Within DFT-r2SCAN, rock salt ScN(001) surface (6.8 Å film) (remark: doubtful: it includes the strain energy of another functional's geometry) is found to have a γ$_{surf}$ of 1.40 J/m2.